Q: What does PBEsol give for Al3 As3 In3 P2 Sb1 (Pmm2)?
A: The K0 is 64 GPa.